- Sn2CGe [P-4m2]: LAK average DOS within approximately ±0.2 eV of the Fermi level 0.036 states/eV per atom
- ordered Zr$_{0.5}$Ti$_{0.5}$Si [Cmmm]: DFT (r2SCAN) average DOS within approximately ±0.2 eV of the Fermi level 0.530 states/eV per atom
- TiHfC2 [P3m1]: DFT (PBE) average DOS within approximately ±0.2 eV of the Fermi level 0.106 states/eV per atom
- ordered W$_{0.5}$Mo$_{0.5}$ [Pmmm], (100) biaxial strain, ε = -1.5%: PW91 average DOS within approximately ±0.2 eV of the Fermi level 0.543 states/eV per atom